crystal	space group	method	elastic stiffness coefficient c33 [GPa]	elastic stiffness coefficient c44 [GPa]	elastic stiffness coefficient c66 [GPa]	expt.
α-GeTe	-	r2SCAN0	27.3	29.3	35.9	-
Rb	Im-3m	AM05	3.0	2.0	2.0	C44 1.64 GPa (single crystal, 298 K)
cubic Laves phase MgCu2	-	vdW-DF2	99.0	33.4	33.4	C44 42.3 GPa